First-principles data

Bi₂MoTi₅ (I4/mmm) by DFT-r2SCAN → free-carrier plasma frequency 3.22 eV, Fermi velocity v_F (rms) 2.84 ×10⁵ m/s, ρλ 14.2 ×10⁻¹⁶ Ω m², minimum plasma energy ħω_p 2.89 eV, maximum Drude plasma frequency 3.81 eV, ρλ product along the best axis 10.3 ×10⁻¹⁶ Ω m²
Ga₂Ni₁₃ (P1̄) by DFT-r2SCAN → free-carrier plasma frequency 4.76 eV, Fermi velocity v_F (rms) 3.08 ×10⁵ m/s, ρλ 9.87 ×10⁻¹⁶ Ω m², minimum plasma energy ħω_p 4.52 eV, maximum Drude plasma frequency 4.95 eV, ρλ product along the best axis 8.63 ×10⁻¹⁶ Ω m²
Al₃Cu₂NiTiHf₂ (Amm2) by DFT-r2SCAN → free-carrier plasma frequency 2.53 eV, Fermi velocity v_F (rms) 3.02 ×10⁵ m/s, ρλ 25.0 ×10⁻¹⁶ Ω m², minimum plasma energy ħω_p 1.64 eV, maximum Drude plasma frequency 3.69 eV, ρλ product along the best axis 12.6 ×10⁻¹⁶ Ω m²
Mg16GaAl12 (I-43m) by DFT-r2SCAN → free-carrier plasma frequency 4.45 eV, Fermi velocity v_F (rms) 6.96 ×10⁵ m/s, ρλ 19.2 ×10⁻¹⁶ Ω m²